r2SCAN+rVV10 run on thallium gold sulfide (TlAuS2) (#127) finished: density = 7.98 g/cm³, energy above competing phases = 10 meV/atom, cohesive energy = 3.31 eV/atom
PBE run on nickel hafnium tantalum oxide (Ni2Hf2Ta3O13) (#6) finished: volume = 14 Å³ per atom